thallium bismuth sulfide (R3̄m); HSE06; net spin moment: 0.00 μB per atom
ZrNbW (Imma); r2SCAN; net spin moment: 0.00 μB per atom
CdZnSi₂P₄ (I4̄); r²SCAN+rVV10; net spin moment: 0.00 μB per atom
Sr2Mg(AsO4)2 (P21/c); r2SCAN; net spin moment: 0.00 μB per atom
HfP2S6 (Fdd2); HSE06; net spin moment: 0.00 μB per atom
Bi₂₄PdSb₇S₄₈ (P1); r²SCAN+rVV10 (remark: the magnetic order is undecided); net spin moment: 0.01 μB per atom
Ba₂PbUO₆ (R3̄); r²SCAN+rVV10; net spin moment: 0.00 μB per atom
Ba7Al10 (R-3m); r2SCAN (remark: the magnetic order is undecided); net spin moment: 0.04 μB per atom
Cu2CdSnTeS3 (Cm); r²SCAN+rVV10; net spin moment: 0.00 μB per atom
antiperovskite Co₃PdN; r2SCAN; net spin moment: 1.13 μB per atom
ThCo₂Sn₂ (P4/nmm); r2SCAN; net spin moment: 0.00 μB per atom
Sr₂₃CaZr₄O₃₂ (Cmmm); r²SCAN0; net spin moment: 0.00 μB per atom
Mg₃₁PdGe₁₆ (I4̄3m); B3LYP; net spin moment: 0.00 μB per atom
CaSc₄O₆ (Cmcm); r2SCAN; net spin moment: 0.00 μB per atom
YNiCuSi₂ (I4̄m2); r2SCAN; net spin moment: 0.00 μB per atom
MgTa₂O₄ (Pnnm); r2SCAN; net spin moment: 0.00 μB per atom
orthorhombic antiperovskite Ba₃GeO; HSE06; net spin moment: 0.00 μB per atom
Sc₁₅C₁₉ (P4/mnc); r2SCAN; net spin moment: 0.00 μB per atom
La₂InTe (Cmcm); r2SCAN; net spin moment: 0.00 μB per atom
calcium nitride chloride (R3̄m); r²SCAN+rVV10; net spin moment: 0.00 μB per atom
Gd₁₁BiAl₂₀O₄₈ (F222); r2SCAN (remark: the magnetic order is undecided); net spin moment: 0.09 μB per atom
CdAl₄As₄Se (I4̄); HSE06+D3; net spin moment: 0.00 μB per atom
MgBe₂S₃ (Cc); HSE06; net spin moment: 0.00 μB per atom
HfTi₄N₄ (C2/m); r2SCAN; net spin moment: 0.00 μB per atom
TbPd5Al2 (I4/mmm); r2SCAN (remark: 4f moments left out); net spin moment: 0.00 μB per atom
zircon-type dysprosium arsenate; r²SCAN+rVV10 (remark: 4f moments left out); net spin moment: 0.00 μB per atom
Hf₂₀VAg₃Sn₁₂ (P3̄1m); r2SCAN; net spin moment: 0.00 μB per atom
Nb₄SiC₃ MAX phase; r2SCAN; net spin moment: 0.00 μB per atom
lead titanate (Amm2); r2SCAN; net spin moment: 0.00 μB per atom
Mn3Ga2O8 (C2/m); r²SCAN+U+rVV10; net spin moment: 0.00 μB per atom
calcium tellurite (Pmmn); HSE06+D3; net spin moment: 0.00 μB per atom
Zr4ZnGa10Al (Pmm2); r²SCAN+rVV10; net spin moment: 0.00 μB per atom